Calculations on tetragonal Ga₃Np (P4/mmm, no. 123) (under uniaxial strain of +0.75% in the [110] direction) with HSEsol (remark: not the ground state) yield a computed band gap E_g of 0.00 eV.
Calculations on tetragonal NiCo₂Ta (I4̄m2, no. 119) (shear strain of +4.5% between the [100] and [001] directions) with HSE06 yield a magnetic moment per atom of 0.64 Bohr magnetons per atom.
Calculations on CuAuAl2Se4 (I-4) (at 2 GPa) with HSE06 yield a computed band gap E_g of 1.89 eV.
Calculations on TaPd3 (Pmmn) with HSE06 yield a computed band gap E_g of 0.00 eV.
With r²SCAN, we obtain for orthorhombic Mn₃NP (Cmcm, no. 63) (ferromagnetic) a computed band gap E_g of 0.00 eV.
Calculations on tetragonal ZnRu₂W (P4/mmm, no. 123) with HSE06 yield a second-order elastic constant C13 of 165.7 GPa, a second-order elastic constant C33 of 336.6 GPa, a second-order elastic constant C44 of 118.5 GPa, a ν_VRH of 0.304, a v_L (polycrystal) of 5.432 km/s and a S-wave velocity of the polycrystalline material of 2.884 km/s.
Calculations on rhombohedral Hg₂Zn₂S₃Te (R3m, no. 160) with PBEsol yield a formation enthalpy of -0.35 eV per atom.
With r²SCAN, we obtain for cubic CuCoSb (F4̄3m, no. 216) an average DOS within approximately ±0.2 eV of the Fermi level of 0.876 states/eV per atom, an average Fermi velocity of 4.644 10⁵ m/s, a second-order elastic constant C11 of 117.0 GPa, a second-order elastic constant C12 of 121.6 GPa and a second-order elastic constant C44 of 16.43 GPa.